Computed values

Compound, Symmetry, System, Method, Remark, Result
GeSiCSn, Pmn21, uniaxially strained by +2% along [001], MACE-MPA-0 (machine-learned potential), -, volume 18.9 Å³/atom
Pd2EuAs2, P4/mmm, -, GGA-PBE, without LO-TO splitting, highest zone-center phonon 205 cm-1
Hf3PbSr2O9, P4/mmm, -, GGA-PBE, without LO-TO splitting, highest zone-center phonon 767 cm-1
tungsten ditelluride, -, "2D sheet, isotropic in-plane strain of +2%", r²SCAN, -, ionization potential 4.97 eV
WZrTe8, P422, "uniaxial [110] strain of +2.4%, laterally clamped", GGA-PBEsol, -, mean distance to the nearest neighbour 2.846 Å; shortest distance from W to its first shell of neighbours 2.833 Å; longest distance from W to its first shell of neighbours 2.836 Å
Sn3SiO8, P2/m, at a pressure of 5 GPa, rigid-ion Morse (force field), -, volume 10.8 Å³/atom
GaInAl2O6, R3, -, GGA-PBEsol, -, calculated band gap 3.04 eV
FePdB2, Imma, -, GGA-PBE, -, density of states within about 0.2 eV of the Fermi level 0.475 states/eV per atom; spin polarisation near the Fermi level -47.78 %; largest spin moment on one atom 0.904 μB